crystal; case; theory; remark; C_Q (e²qQ/h) of ¹⁷O [MHz]
amorphous ternary oxide containing indium and gallium in a mole ratio of 1 to 2; "O atom (bonded to 2 In and 2 Ga; 3.01 Å from the defect) at an O vacancy (charge +2; the missing O was bonded to 1 In and 2 Ga; nearest metals Ga at 1.8 Å, Ga at 2.2 Å, In at 2.7 Å, Ga at 3.5 Å and Ga at 3.5 Å)"; LAK on r2SCAN geometries; "such values missed their lab check; a learned potential made the glass; includes a lasting rearrangement of the glass"; -3.38
amorphous In-Ga-Zn oxide (In:Ga:Zn = 2:1:1); O atom (bonded to 2 In, 1 Ga and 1 Zn at 1.91 to 2.16 Å), defect-free, quenched sample 4; r2SCAN with semicore states; "such values missed their lab check; a learned potential made the glass"; 0.42